First-principles data

An O monovacancy in theta-alumina (space group C2/m) (charge +1, spin 1/2, on the O site with 3 Al at a mean 1.83 Å, about Cs symmetry, nucleus: Al with 5 O at 1.84 to 1.97 Å, 3.43 Å from the atom with the most spin, mean of 2 alike) was studied in r²SCAN on HSE06 geometries (remark: this charge is never the stable one), where its ²⁷Al quadrupolar coupling constant equals 7.87 MHz and its Voronoi spin population of the atom equals 0.119 electrons.
Within DD-PBE0 on HSE06 geometries, the C–vacancy complex (C$_{\mathrm{N}}$–V$_{\mathrm{N}}$) in wurtzite aluminum nitride (space group P6$_3$mc) (charge -1, spin 1/2, about Cs symmetry, nucleus: Al with 3 N at 1.89 to 1.91 Å, 3.07 Å from the atom with the most spin) is found to have a ²⁷Al quadrupolar coupling constant of 5.61 MHz and a Voronoi spin population of the atom of 0.159 electrons.